Within DFT-LDA, UCoP2 (P4/nmm) (+2% uniaxial strain along [001]) is found to have a magnetization M of 0.26 μB per atom.
ordered Hf0.5Ti0.5Au (C2/m) (+2.4% uniaxial strain along [100]) was studied in DFT (PBEsol), where its magnetization M equals 0.32 μB per atom.
Within rev-vdW-DF2, gamma-MnS (P63mc) (spins 90° spiral) is found to have a magnetization M of 0.00 μB per atom.
Within r2SCAN meta-GGA, SrCoNiP2 (F222) (F222 order) is found to have a magnetization M of 0.22 μB per atom.
Within DFT (PBEsol), URuGa (P-62m) (+2.25% uniaxial strain along [0001], other dimensions held) is found to have a magnetization M of 0.51 μB per atom.
Ba2YFe3O8 (P4/mmm) was studied in GAM, where its magnetization M equals 1.02 μB per atom.
MnNi5Al (P4/mmm) was studied in DFT (PBEsol) (remark: not the ground state), where its magnetization M equals 0.00 μB per atom.
TiFeN (P4/nmm) (spins up-down-up-down) was studied in DFT (PBEsol), where its magnetization M equals 0.00 μB per atom.